Computed values

We ran DFT (r2SCAN) on Ru2TiV in Fm-3m and found that its mixing enthalpy with respect to Pm-3m VRu and Pm-3m TiRu is 17.89 meV atom⁻¹.